Simulation summary

crystal  symmetry  case  method  result
wurtzite AlSb  P63mc  +1% biaxial strain in the (0001) plane, other dimensions held  SevenNet-l3i5 (machine-learned potential)  strain energy per atom 2.004 meV/atom; average of the two in-plane principal stresses (tension taken as positive) 1.043 GPa
Ta4C3N  Pm-3m, No. 221  -  DFT-PBE  cell volume per atom 11.1 Å^3/atom
NbTi3Si4  Pmmm, No. 47  -  DFT (LDA)  cell volume per atom 14.2 Å^3/atom
Hf3ZrO8  Amm2  -  DFT-PBEsol  cell volume per atom 10.9 Å^3/atom